CaZnPH in R-3m by DFT (PBEsol) => lowest ω_opt(Γ) (< 0 if imaginary) 93.82 1/cm
Ti2InC in P63/mmc, -1.5% uniaxial strain along [0001] by HSE06 hybrid DFT (remark: without LO-TO splitting) => highest-frequency Γ mode without LO–TO splitting 653 1/cm
Ti4Fe in I4/m by r2SCAN meta-GGA => lowest ω_opt(Γ) (< 0 if imaginary) 81.71 1/cm
TaV in P4/nmm, 2 + 2 superlattice by PET-OMAD-S (machine-learned potential) => volume 15.4 Å^3/atom